| formula | system | functional | remark | transition level above valence band of amorphous SiO2 (+1/0) [eV] | transition level below conduction band of amorphous SiO2 (+1/0) [eV] |
|---|---|---|---|---|---|
| near-interface Ga vacancy, SiO2 on the polar faces of GaN | 0.6 Å inside GaN from its Ga-polar (0001) interface with SiO2 (interface 1), bonded to 3 N and 1 O | HSE06 | one site in one model; a metastable level; includes a wider rearrangement of the stack; the carrier is trapped on other atoms nearby; this method missed its lab check | 4.08 | 3.40 |